surface decomposition of SiClF* to SiCl* + F* on the Si termination of NiSi₂(111) / r²SCAN+rVV10//rev-vdW-DF2 (remark: not checked against measurements) / reaction energy (each species adsorbed separately) -0.21 eV
monoclinic hafnium oxide, rhenium incorporated on the hafnium sublattice (Re_Hf), μ_tot(q = -2) = 3 μB, μ_tot(q = -3) = 2 μB, q = -3 in a metastable atomic configuration / HSE06 (remark: one charge is never the lowest (negative U); the spin is unsure; the host also self-traps holes; such energies were too low in their lab check) / vertical emission energy if radiative (hole capture at charge -3) 4.54 eV
amorphous SiO2 with 4.1 OH per nm², reaction O-[C3H9Si]* + TaCl5 → O-TaCl4* + [C3H9Si]Cl at a full inhibitor layer of (dimethylamino)trimethylsilane (bound by SiMe3(NMe2) + H* → SiC3H9* + C2H7N; 2.8 per nm²), 1.45 nm² cell, gas at 10 Pa / transition-state theory on optB88-vdW//r²SCAN+rVV10 (remark: not checked against measurements; an unconfirmed saddle; one patch of a glass that a learned potential made; the slab has a lower form; with estimated vibrations) / Arrhenius activation energy of the reaction from the adsorbed state (400 °C) 1.55 eV / log10 of the rate constant of the reaction from the adsorbed state in s⁻¹ (400 °C) 2.8 / log10 of the reverse rate constant in s⁻¹ (400 °C) 4.5 / log10 of the reaction probability per collision (400 °C) -9.5
Cl replacing Sc at the coincidence heterointerface of Al₃Sc(111) and the Ta-terminated (0001) face of WC-prototype TaN, 1 solute per 0.87 nm², 1:4 surface unit cell match, twist angle 0°, TaN strain -1.6% and -1.6% / r2SCAN (remark: this method missed its lab check; an idealized interface, with no sites tried inside the TaN; the host has moments that may be an artifact; the conductor would break within itself first) / Rice-Wang change in the work of separation per solute atom (negative if embrittling) (solute on the Al3Sc fracture surface) -2.11 eV / change in the work of separation per area (solute on the Al3Sc fracture surface) -0.39 J/m²
scission of SiOH* into OH* and Si* on an Si-terminated Mo₅Si₃(110) surface / rev-vdW-DF2 (remark: not checked against measurements) / reaction energy (each species adsorbed separately) 0.37 eV
β-gallium oxide in C2/m, interstitial iron diffusion, path: the lowest for long-range travel along one line, charge +2 / HSE06 (remark: a rival form or path lies close; the supercell may bias an open shell's anisotropy; not checked against measurements) / slope of the migration barrier with tensile biaxial strain in the (001) plane -22 meV/% / slope of the migration barrier with tensile strain under uniaxial stress along [100] -76 meV/%
a-HfO₂/a-Al₂O₃ interface with a nearby oxygen vacancy, 3.0 Å from interface 2 in a-HfO₂, coordinated by 2 Hf / HSE06 (remark: one site in one model; this method missed its lab check) / isotropic Hf-177 hyperfine coupling of the atom with the most spin (charge state +1) 455.8 MHz
the gas-phase reaction AsH2(OMe) → AsH3 + HCHO / PBE0-D3(BJ) / magnitude of the transition state's imaginary frequency 1084 cm-1 / C-H distance in the transition state (breaking bond) 1.300 Å / As-O distance in the transition state (breaking bond) 2.163 Å / As-H distance in the transition state (forming bond) 1.740 Å
orthorhombic PtLa in Cmcm / PBEsol + Boltzmann transport (remark: the same calculation in r2SCAN missed its lab check) / phonon-limited resistivity at 673 K (along a) 38.4 μΩ cm / phonon-limited resistivity at 673 K (along b) 49.7 μΩ cm / phonon-limited resistivity at 673 K (along c) 27.6 μΩ cm / phonon-limited resistivity at 673 K (averaged over directions) 36.4 μΩ cm
(111) intrinsic stacking fault in a random fcc Cu₀.₈₃₃Al₀.₁₆₇ alloy, no solute redistribution / RPBE on r²SCAN geometries (remark: the same calculation in r2SCAN missed its lab check) / fault energy -6.5 mJ/m²
aluminum-doped HfO₂, monoclinic P21/c polymorph, 12.5% cation-site substitution, 3.12% of O sites vacant as compensation, lattice-matched to the polar phase's (111) plane under 0% biaxial strain, own minimum-energy orientation, cation disorder from a single Hf₂₈Al₄O₆₂ SQS / r2SCAN (remark: not checked against measurements) / shortest edge of the pseudocubic cell 5.050 Å / middle edge of the pseudocubic cell 5.126 Å / longest edge of the pseudocubic cell 5.382 Å
HBr on an unpassivated Si₀.₅Ge₀.₅(100) film surface, buckled dimers, primitive (2×2) reconstruction, coverage 0.82 per nm², reacted: split into Br (on Si) and H (on Ge), 1 Br-H bond opened / rev-vdW-DF2//r²SCAN+rVV10 (remark: the same calculation in r2SCAN+rVV10 missed its lab check; one random arrangement of the alloy; other products may be lower) / reactive adsorption energy from the gas (negative if exothermic) -2.16 eV
cubic MgO (magnesium oxide) in Fm-3m, (110) slab, Mg site 0.09 Å under the highest surface atom, optimized 1×1 slab, 16.3 Å thick, cut between layers with spacing d = 1.48 Å, Mg + O termination at both top and bottom / r2SCAN / outward displacement from the bulk site -0.13 Å / lateral displacement from the bulk site 0.00 Å / Bader charge 1.65 e / shortest Mg-O distance 1.995 Å
amorphous TiO₂ with 4.1 OH/nm², tetrakis(tert-butoxo)hafnium adsorbed, 1.46 nm² supercell / optB88-vdW//r²SCAN+rVV10 (remark: not checked against measurements; crowded by its periodic images; one patch of a glass that a learned potential made) / molecular adsorption energy (negative if bound) -2.66 eV
the first intermediate in the aqueous cleavage of the Si-C bond of Si(OSiH3)2(OH)-CH3 (a cluster model of a low-k organosilicate) by acid hydrolysis with H3O⁺, 3 further explicit waters, etchant at 1 mol/L, dissociative path; at this point: with the bond broken and nothing in its place / B3LYP-D4/C-PCM / Si-C distance (bond to the leaving group) 2.941 Å
Ru(CH3C(O)CHC(CH2)O)(acac)(CO)2 adsorbed on Ru(10-11), acac: acetylacetonate / rev-vdW-DF2 / net Bader charge on the adsorbate -1.69 e / work function change on adsorption (one adsorbate per 1.59 nm²) -0.99 eV / highest harmonic wavenumber of the adsorbate 3113 cm-1
O₂* → 2 O* on CH₂CHCH₂-precovered Ir(111) (2.9 CH₂CHCH₂/nm²), surface cell area 1.03 nm² / r²SCAN+rVV10//rev-vdW-DF2 (remark: not checked against measurements) / reaction energy (each species adsorbed separately) -2.53 eV
aluminum atom replacing gallium in a free-standing GaTe monolayer / HSE06 (remark: a lower bound, as the guest's own compounds aren't counted; not checked against measurements) / formation energy when neutral (Ga-rich, with Al from fcc Al) -0.13 eV / formation energy when neutral (Te-rich, with Al from fcc Al) -1.06 eV
4H-silicon carbide, zirconium incorporated on the silicon sublattice (Zr_Si), ground-state configuration in each charge state / HSE06 (remark: not checked against measurements) / relaxation volume (charge 0) 10.6 Å³ / slope of the formation energy with tensile biaxial strain in the (001) plane (charge 0) -326 meV/% / slope of the formation energy with tensile strain under uniaxial stress along [100] (charge 0) -129 meV/%
hydrogen-terminated silicon (110) with one Si-H bond per top-layer atom, etch step H2O2(g) → H2O (near the surface, with no covalent bond to it) + O (on the site's own Si and its neighbour Si), with the surface's Si-Si parted (the first reaction of H2O2 near the Si-Si back bond of (*Si)(*SiH)2Si(OH)), 1.25 nm² surface cell / RPBE//r²SCAN+rVV10 (remark: r2SCAN+rVV10 missed its lab check on barriers; another bond may react more easily) / activation barrier (from the adsorbed state) 0.76 eV / transition-state energy (relative to the separated reactants) 0.73 eV / reverse barrier 5.06 eV
reaction Al(acac)(CH3)* → Al(acac)* + CH3* on Co(0001), acac: acetylacetonate / harmonic transition-state theory on r²SCAN+rVV10//rev-vdW-DF2 (remark: the same calculation in rev-vdW-DF2 missed its lab check on barriers) / log10 of the forward rate constant in s⁻¹ (200 °C) 1.8 / log10 of the forward rate constant in s⁻¹ (300 °C) 3.7 / log10 of the forward rate constant in s⁻¹ (400 °C) 5.0 / log10 of the backward rate constant in s⁻¹ (300 °C, per site at unit coverages) 1.5
amorphous SiO₂ capped with amorphous ZrO₂, mean line of the regular O atoms inside the amorphous ZrO2 in a stack / HSE06 ΔSCF (remark: one small model of the interface) / core-level O 1s binding energy (from the valence band maximum of amorphous ZrO2, calibrated to one measured line) 527.33 eV
GaCl₃ on the bare In₂O₃(111) surface, bixbyite structure, molecular adsorbate, areal density 0.56 nm⁻² / rev-vdW-DF2//r²SCAN+rVV10 (remark: not checked against measurements; counts from the monomer, though the vapour can be largely dimers) / adsorption energy (negative if bound) -2.38 eV
antipolar orthorhombic (Pbca) HfO2 with Zr on 50% of the cation sites, with the dopants filling adjacent cation planes in turn, normal to the polar phase's b axis, stress-free, Hf16Zr16O64 cell / r2SCAN / shortest edge of the pseudocubic cell 5.026 Å / middle edge of the pseudocubic cell 5.080 Å / longest edge of the pseudocubic cell 5.249 Å
adlayer of acac on Ni/Si-terminated NiSi(010) (axes b < a < c), 1.73 nm² cell, acac: acetylacetonate / optB88-vdW//rev-vdW-DF2 (remark: not checked against measurements) / mean formation energy per adsorbate (0.6 per nm², against CH4(g), H2O(g) and H2(g)) 2.37 eV / mean formation energy per adsorbate (1.2 per nm², against CH4(g), H2O(g) and H2(g)) 2.39 eV / mean formation energy per adsorbate (1.7 per nm², against CH4(g), H2O(g) and H2(g)) 2.47 eV / mean formation energy per adsorbate (2.3 per nm², against CH4(g), H2O(g) and H2(g)) 2.56 eV / mean formation energy per adsorbate (2.9 per nm², against CH4(g), H2O(g) and H2(g)) 2.99 eV / mean formation energy per adsorbate (3.5 per nm², against CH4(g), H2O(g) and H2(g)) 3.33 eV
the reaction 3 MoF6(g) + 7 SiH3CH3(g) → Mo3Si(s) + 6 SiF3CH3(g) + 10 H2(g) + CH4(g) / ωB97M-V with measured sublimation enthalpies and rev-vdW-DF2's formation energy of the solid (remark: this method missed its lab check) / reaction enthalpy at 298 K -29.14 eV
the reaction Ti(NH)I3* → Ti(NH)I2* + I* on N/Ti-terminated TiN(100) / harmonic transition-state theory on optB88-vdW//rev-vdW-DF2 (remark: the same calculation in rev-vdW-DF2 missed its lab check on barriers) / log10 of the forward rate constant in s⁻¹ (200 °C) 8.1 / log10 of the forward rate constant in s⁻¹ (300 °C) 8.9 / log10 of the forward rate constant in s⁻¹ (400 °C) 9.4 / log10 of the backward rate constant in s⁻¹ (300 °C, per site at unit coverages) 11.0
initially bare Cu(111), after adsorbing 18.2 Br per nm², 0.66 nm² cell / rev-vdW-DF2//r²SCAN+rVV10 (remark: a rebuilt layer, which a real surface needn't reach; r2SCAN+rVV10 missed its lab check on level shifts) / work function 6.00 eV / change in work function from the unmodified surface 0.94 eV
amorphous InGaZnO_x (In/Ga/Zn molar ratio 1/2/1), O atom (bonded to 2 In and 1 Ga; 3.37 Å from the defect) at an O vacancy (charge 0; the missing O was bonded to 1 In and 2 Ga; nearest metals In at 1.6 Å, Ga at 1.7 Å, Ga at 2.1 Å, Ga at 3.5 Å and Ga at 3.7 Å) / HSE06 on r²SCAN geometries (remark: such values missed their lab check; a learned potential made the glass) / quadrupole coupling C_Q of ¹⁷O 5.18 MHz
one N atom replacing one O atom in amorphous Ga-Zn oxide (Ga:Zn atomic ratio 2:1), 3-fold O site, pre-defect distances 1.81/1.88 Å to Ga and 1.99 Å to Zn / HSE06 (remark: a learned potential made the glass; not checked against measurements, and a related check on crystals missed; one site in one model) / reaction energy of filling the O vacancy (negative if favourable) (from ½N2, charge 0 when empty and -1 when filled, Fermi level at the conduction band minimum) -0.18 eV / reaction energy of filling the O vacancy (negative if favourable) (from ½N2, charge +2 when empty and -1 when filled, Fermi level at the conduction band minimum) -0.37 eV
Ga adatom on a free-standing GaSe monolayer containing a single top-layer Se vacancy / RPBE on r²SCAN+rVV10 geometries (remark: not checked against measurements; may not be converged) / barrier to pass through the sheet from its deepest site 2.17 eV
InGaZnO₄ (amorphous, low density, 5.53 g/cm³), O atom (bonded to 2 In and 2 Zn at 1.94 to 2.36 Å), melt-quench model no. 8, without defects / LAK on r²SCAN geometries (remark: such values missed their lab check; a learned potential made the glass) / quadrupole coupling C_Q of ¹⁷O 1.10 MHz